First-principles data

DFT (r2SCAN) gives antimony replacing indium in rocksalt InTe (3.7% Sb doping) an a-axis length of 6.245 Å. DFT (r2SCAN) gives carbon replacing boron in ReB2-type B2W (space group P63/mmc) (1-in-16 replacement) an a-axis length of 2.916 Å, a lattice parameter c of 7.713 Å, an average nearest-neighbor distance at the 3-coordinate dopant site of 1.752 Å and a change in cell volume per atom of -0.918 %. DFT (PBEsol) gives Fe6Ga6Y (space group Immm) an a-axis length of 4.953 Å, a unit-cell edge length b of 8.358 Å and a lattice parameter c of 8.524 Å. DFT (r2SCAN) gives Ge8Si7Sn (space group P-42m) an a-axis length of 5.610 Å and a lattice parameter c of 11.22 Å. DFT (r2SCAN) gives magnesium replacing lithium in Li2Se4SnSr (space group I-42m) (1-in-8 replacement) an a-axis length of 7.049 Å, a lattice parameter c of 8.379 Å, an average nearest-neighbor distance at the 4-coordinate dopant site of 2.586 Å and a change in cell volume per atom of 1.221 %. DFT (r2SCAN) predicts that Sn substituting for Tl in Na2AgTlF6 (space group R3) (1 in 4) has an a-axis length of 5.838 Å, a lattice parameter c of 15.23 Å, an average nearest-neighbor distance at the 6-coordinate dopant site of 1.981 Å and a change in cell volume per atom of 0.254 %. r2SCAN+D3(BJ) gives Zr substituting for Sb (3-fold site) in stibnite Sb2S3 (space group Pnma) (1 in 16) an a-axis length of 11.20 Å, a unit-cell edge length b of 3.915 Å, a lattice parameter c of 10.89 Å, an average nearest-neighbor distance at the 3-coordinate dopant site of 2.618 Å and a change in cell volume per atom of -2.944 %. DFT (r2SCAN) gives gallium replacing zinc in MnO2S2Sr2Zn (space group Cm) (1-in-4 replacement) an a-axis length of 6.900 Å, a unit-cell edge length b of 3.980 Å, a lattice parameter c of 11.46 Å, an average distance from the dopant atom to the nearest neighboring atom of 1.845 Å and a change in cell volume per atom of 0.924 %. DFT (r2SCAN) gives Sr2IrZn (space group R3m) an a-axis length of 4.342 Å and a lattice parameter c of 23.97 Å. DFT (r2SCAN) predicts that cadmium replacing aluminum (site 1 of 3) in Al3Ga3In2N8 (space group R3m) (16.7% Cd doping) has an a-axis length of 3.034 Å, a lattice parameter c of 60.60 Å, an average nearest-neighbor distance at the 6-coordinate dopant site of 2.383 Å and a change in cell volume per atom of 3.197 %. DFT (r2SCAN) predicts that sulfur replacing selenium in rocksalt SeY (1-in-27 replacement) has an a-axis length of 5.752 Å, an average nearest-neighbor distance at the 6-coordinate dopant site of 2.743 Å and a change in cell volume per atom of -0.374 %. DFT (r2SCAN) gives CCuHf3 (space group Cmcm) an a-axis length of 3.317 Å, a unit-cell edge length b of 11.21 Å, a lattice parameter c of 8.816 Å, a mass density of 12.38 g cm⁻³, a mean nearest-neighbor separation of 2.360 Å and a minimum interatomic distance of 2.265 Å.